{"compound": "alpha-Al2O3", "space_group": "R-3c", "system": "Ga on Al's site next to a vacancy of O, charge +1, spin 1/2, about C1 symmetry, nucleus: O with 4 Al at 1.88 to 1.96 Å, 3.13 Å from the atom with the most spin", "method": "DD-PBE0 on HSE06 geometries", "remark": "this charge is never the stable one", "isotropic ¹⁷O hyperfine constant A_iso [MHz]": -19.5, "axial component of the ¹⁷O hyperfine tensor, (A∥ − A_iso)/2 [MHz]": -4.42, "¹⁷O C_Q [MHz]": 2.70, "spin density integrated over the atom's Voronoi cell [electrons]": 0.035}
{"compound": "monoclinic ZrO2", "system": "Ta_Zr-H_i associate, charge +1, spin 1/2, about C1 symmetry, nucleus: O with 1 Ta at 2.09 Å and 3 Zr at 2.17 to 2.28 Å, 2.09 Å from the atom with the most spin", "method": "DD-PBE0 on HSE06 geometries", "remark": "this charge is never the stable one", "isotropic ¹⁷O hyperfine constant A_iso [MHz]": -0.36, "axial component of the ¹⁷O hyperfine tensor, (A∥ − A_iso)/2 [MHz]": -7.35, "¹⁷O C_Q [MHz]": -1.27, "spin density integrated over the atom's Voronoi cell [electrons]": 0.062}
{"compound": "monoclinic HfO2", "space_group": "P21/c", "system": "Ir on Hf's site, charge 0, spin 1/2, about C1 symmetry, nucleus: O with 1 Ir at 1.97 Å and 2 Hf at 2.07 to 2.09 Å, 1.97 Å from the atom with the most spin", "method": "r2SCAN on HSE06 geometries", "remark": "in a test radical the isotropic part was over 25% off the all-electron value", "isotropic ¹⁷O hyperfine constant A_iso [MHz]": -4.11, "axial component of the ¹⁷O hyperfine tensor, (A∥ − A_iso)/2 [MHz]": -5.34}